Computed values

PBE0-D3(BJ)//ωB97X-D3(BJ) run on gas-phase dissociative electron attachment e⁻ + ZrCl3(dmp) → ZrCl2(dmp) + Cl⁻, dmp: 3-dimethylaminopropyl (remark: not checked against measurements) finished: reaction threshold energy from thermochemistry at 0 K = 1.32 eV
ωB97M-V//ωB97X-D3(BJ) run on the gas-phase dissociative ionization e⁻ + ZnCl(StBu) → Zn(StBu)⁺ + Cl + 2 e⁻ (remark: not checked against measurements) finished: reaction threshold energy from thermochemistry at 0 K = 12.02 eV
PBE0-D3(BJ)//ωB97X-D3(BJ) run on the gas-phase ion-pair formation e⁻ + Te(vinyl)Cl → TeCl⁻ + C2H3⁺ + e⁻ (remark: not checked against measurements) finished: reaction threshold energy from thermochemistry at 0 K = 9.04 eV
ωB97M-V//ωB97X-D3(BJ) run on CO⁺ + Co(SiCl3) + 2e⁻ fragmentation channel of gas-phase Co(SiCl3)(CO) under electron impact (remark: not checked against measurements) finished: reaction threshold energy from thermochemistry at 0 K = 15.48 eV
PBE0-D3(BJ)//ωB97X-D3(BJ) run on the gas-phase dissociative ionization e⁻ + SnCl2(thf) → SnCl(thf)⁺ + Cl + 2 e⁻, thf: tetrahydrofuran (remark: not checked against measurements) finished: reaction threshold energy from thermochemistry at 0 K = 9.99 eV
B2GP-PLYP-D3(BJ)//ωB97X-D3(BJ) run on gas-phase dissociative ionization e⁻ + ZrCpCl → ZrCp⁺ + Cl + 2 e⁻ (remark: not checked against measurements) finished: reaction threshold energy from thermochemistry at 0 K = 11.07 eV
PBE0-D3(BJ)//ωB97X-D3(BJ) run on gas-phase negative-ion formation process AlBr + e⁻ → Br⁻ + Al (remark: not checked against measurements) finished: reaction threshold energy from thermochemistry at 0 K = 1.19 eV
B2GP-PLYP-D3(BJ)//ωB97X-D3(BJ) run on gas-phase dissociative ionization e⁻ + Si(NMe2)(OMe)2 → Si(OMe)2⁺ + NMe2 + 2 e⁻ (remark: not checked against measurements) finished: reaction threshold energy from thermochemistry at 0 K = 10.39 eV
B2GP-PLYP-D3(BJ)//ωB97X-D3(BJ) run on gas-phase electron-impact dissociative ionization SrCl2 + e⁻ → Cl⁺ + SrCl + 2e⁻ (remark: not checked against measurements) finished: reaction threshold energy from thermochemistry at 0 K = 17.66 eV
CCSD(T)//ωB97X-D3(BJ) run on NiBr⁻ formation through loss of neutral NH2 in DEA to gaseous NiBr(NH2) (remark: not checked against measurements; a ground state's spin is unsure) finished: reaction threshold energy from thermochemistry at 0 K = 1.78 eV
ωB97M-V//ωB97X-D3(BJ) run on gas-phase dissociative electron attachment e⁻ + Te(vinyl)Cl → Te(vinyl) + Cl⁻ (remark: not checked against measurements) finished: reaction threshold energy from thermochemistry at 0 K = -1.01 eV
PBE0-D3(BJ)//ωB97X-D3(BJ) run on electron-attachment-induced cleavage of vapor-phase CH3CHF into neutral CH3CH and the atomic fluorine anion, parent molecule: 1-fluoroethyl radical (remark: not checked against measurements; a ground state's spin is unsure) finished: reaction threshold energy from thermochemistry at 0 K = 1.94 eV
ωB97M-V//ωB97X-D3(BJ) run on ionizing electron–Ta(SH)3 collision yielding a rearranged Ta(SH)2 cation, neutral SH and 2 free electrons in the gas phase (remark: not checked against measurements; a ground state's spin is unsure; the neutral has a lower form) finished: reaction threshold energy from thermochemistry at 0 K = 10.23 eV
ωB97M-V//ωB97X-D3(BJ) run on gas-phase ion-pair dissociation e⁻ + MnH2 → MnH⁺ + H⁻ + e⁻ (remark: not checked against measurements) finished: reaction threshold energy from thermochemistry at 0 K = 9.28 eV
CCSD(T)//ωB97X-D3(BJ) run on gas-phase electron-impact dissociative ionization PH2(CF3) + e⁻ → H⁺ + PH(CF3) + 2e⁻ (remark: not checked against measurements) finished: reaction threshold energy from thermochemistry at 0 K = 17.10 eV
B2GP-PLYP-D3(BJ)//ωB97X-D3(BJ) run on gas-phase dissociative electron attachment e⁻ + InH3(OMe2) → InH2(OMe2)⁻ (as loosely held pieces) + H (remark: not checked against measurements) finished: reaction threshold energy from thermochemistry at 0 K = 2.01 eV